{"formula": "the first transition state in the aqueous cleavage of the Si-Si bond of SiH(OH)-SiH2 in the ring SiH(OH)(SiH2)3 (a cluster model of amorphous silicon) by F⁻", "case": "3 further explicit waters, etchant at 1 mol/L, associative path; at this point: Si-F forms", "xc": "ωB97M-V/SMD//B3LYP-D4", "Wiberg bond order between the central Si and the leaving Si": 0.93, "IAO partial charge of the central Si [e]": 0.78, "partial charge on the leaving silicon from intrinsic atomic orbital analysis [e]": 0.15, "bond order (Wiberg) of the nascent Si–F bond": 0.20}
{"formula": "first transition state in the aqueous cleavage of the Si-Si bond of SiH(SiH3)(OH)-SiH3 (a cluster model of silicon) by acid hydrolysis with H3O⁺", "case": "3 further explicit waters, etchant at 1 mol/L, associative path; at this point: Si-O forms and H transfer", "xc": "ωB97M-V/SMD//B3LYP-D4", "Wiberg bond order between the central Si and the leaving Si": 0.98, "IAO partial charge of the central Si [e]": 0.61, "partial charge on the leaving silicon from intrinsic atomic orbital analysis [e]": 0.38, "bond order (Wiberg) of the nascent Si–O bond": 0.17}
{"formula": "second transition state in the aqueous cleavage of the Si-Si bond of Si(SiH3)(OH)2-SiH3 (a cluster model of silicon) by OH⁻ with N(CH3)4⁺", "case": "3 further explicit waters, etchant at 1 mol/L, its parts already together, associative path; at this point: Si-Si breaks", "xc": "ωB97M-V/SMD//B3LYP-D4", "Wiberg bond order between the central Si and the leaving Si": 0.39, "IAO partial charge of the central Si [e]": 1.38, "partial charge on the leaving silicon from intrinsic atomic orbital analysis [e]": -0.14}
{"formula": "first intermediate in the aqueous cleavage of the Si-Si bond of SiH2(OH)-Si(OH)3 (a cluster model of silicon) by HF", "case": "3 further explicit waters, etchant at 1 mol/L, associative path; at this point: adduct", "xc": "ωB97M-V/SMD//B3LYP-D4", "Wiberg bond order between the central Si and the leaving Si": 0.87, "IAO partial charge of the central Si [e]": 0.83, "partial charge on the leaving silicon from intrinsic atomic orbital analysis [e]": 1.46, "new-bond Si–F Wiberg index": 0.26}
{"formula": "second transition state in the aqueous oxidation of the Si-Si bond of Si(SiH3)(OH)2-SiH3 (a cluster model of silicon) by H2O2 with HCl", "case": "3 further explicit waters, etchant at 1 mol/L, its parts already together, multistep oxidation; at this point: Si-O forms, Si-Si breaks, O-O breaks and H transfer", "xc": "ωB97M-V/SMD//B3LYP-D4", "Wiberg bond order between the central Si and the leaving Si": 0.67, "IAO partial charge of the central Si [e]": 1.20, "partial charge on the leaving silicon from intrinsic atomic orbital analysis [e]": 0.29}
{"formula": "intermediate in the aqueous oxidation of the Si-Si bond of SiF-Si under the dimer of a nine-atom cage cut from Si(100) and capped with H (a cluster model of silicon) by peracetic acid", "case": "3 further explicit waters, etchant at 1 mol/L, multistep oxidation; at this point: adduct", "xc": "ωB97M-V/SMD//B3LYP-D4", "Wiberg bond order between the central Si and the leaving Si": 0.93, "IAO partial charge of the central Si [e]": 0.72, "partial charge on the leaving silicon from intrinsic atomic orbital analysis [e]": 0.18, "new-bond Si–O Wiberg index": 0.33}
{"formula": "the second transition state in the aqueous cleavage of the Si-Si bond of Si(OH)3-SiH3 (a cluster model of silicon) by H2F3⁻", "case": "3 further explicit waters, etchant at 1 mol/L, associative path; at this point: Si-Si breaks and 4 H transfers", "xc": "ωB97M-V/SMD//B3LYP-D4", "Wiberg bond order between the central Si and the leaving Si": 0.15, "IAO partial charge of the central Si [e]": 1.95, "partial charge on the leaving silicon from intrinsic atomic orbital analysis [e]": -0.30}
{"formula": "first intermediate in the aqueous cleavage of the Si-Si bond of SiH2(OH)-SiF3 (a cluster model of silicon) by HF", "case": "3 further explicit waters, etchant at 1 mol/L, associative path; at this point: adduct", "xc": "ωB97M-V/SMD//B3LYP-D4", "Wiberg bond order between the central Si and the leaving Si": 0.70, "IAO partial charge of the central Si [e]": 1.09, "partial charge on the leaving silicon from intrinsic atomic orbital analysis [e]": 1.40, "new-bond Si–F Wiberg index": 0.44}
{"formula": "first transition state in the aqueous cleavage of the Si-Si bond of SiH2-Si on an edge of a ten-atom cage cut from silicon and capped with H, as on a (100) face (a cluster model of silicon) by OH⁻", "case": "3 further explicit waters, etchant at 1 mol/L, associative path; at this point: Si-O forms", "xc": "ωB97M-V/SMD//B3LYP-D4", "Wiberg bond order between the central Si and the leaving Si": 0.98, "IAO partial charge of the central Si [e]": 0.33, "partial charge on the leaving silicon from intrinsic atomic orbital analysis [e]": 0.05, "bond order (Wiberg) of the nascent Si–O bond": 0.16}
{"formula": "first transition state in the aqueous cleavage of the Si-Si bond of Si(BH3⁻)(SiH3)(OH)-SiH3 (a cluster model of silicon with boron) by OH⁻", "case": "3 further explicit waters, etchant at 1 mol/L, associative path; at this point: Si-O forms", "xc": "ωB97M-V/SMD//B3LYP-D4", "remark": "continuum solvation is poor at so high a charge", "Wiberg bond order between the central Si and the leaving Si": 0.79, "IAO partial charge of the central Si [e]": 0.79, "partial charge on the leaving silicon from intrinsic atomic orbital analysis [e]": 0.17, "bond order (Wiberg) of the nascent Si–O bond": 0.25}
{"formula": "the fourth transition state in the aqueous oxidation of the Si-Si bond of SiHF2-SiH3 (a cluster model of silicon) by HO2⁻", "case": "3 further explicit waters, etchant at 1 mol/L, multistep oxidation; at this point: Si-O forms, Si-Si breaks and O-O breaks", "xc": "ωB97M-V/SMD//B3LYP-D4", "Wiberg bond order between the central Si and the leaving Si": 0.68, "IAO partial charge of the central Si [e]": 1.44, "partial charge on the leaving silicon from intrinsic atomic orbital analysis [e]": 0.26}
{"formula": "the second transition state in the aqueous cleavage of the Si-Si bond of SiH(OH)-SiH2 in the ring SiH(OH)(SiH2)4 (a cluster model of amorphous silicon) by HF2⁻", "case": "3 further explicit waters, etchant at 1 mol/L, associative path; at this point: Si-Si breaks", "xc": "ωB97M-V/SMD//B3LYP-D4", "Wiberg bond order between the central Si and the leaving Si": 0.26, "IAO partial charge of the central Si [e]": 1.19, "partial charge on the leaving silicon from intrinsic atomic orbital analysis [e]": -0.30}